HSE06 run on cubic Na2KN (space group Fm-3m, no. 225) finished: calculated band-gap energy = 1.25 eV